| Formula | Symmetry | System | Functional | Remark | Formation energy relative to that of off-center N on Al's site, at the 1a Al site [eV] |
|---|---|---|---|---|---|
| Ni2Al3 | P-3m1, no. 164 | N at a vacancy of Ni near Ni on Al's site, replacing one 1a Al atom | DFT (PBEsol) | not checked against measurements | -0.83 |